Computed values

Q: What does HSE06 on r2SCAN geometries give for an In atom (bonded to 5 O at 2.01 to 2.56 Å) in amorphous In-Ga oxide (In:Ga = 1:2) (defect-free, quenched sample 5) (remark: such values missed their lab check, which had only other elements; a learned potential made the glass)?
A: The C_Q(¹¹⁵In) is 406 MHz.